{"formula": "Ti₆CuAl", "sg": "P-6m2, #187", "case": "neutral titanium vacancy (site 1 of 2), 24-atom supercell", "xc": "GGA-PBEsol", "D(E) averaged from about 0.4 eV below to about 0.4 eV above EF [states/eV per atom]": 1.356}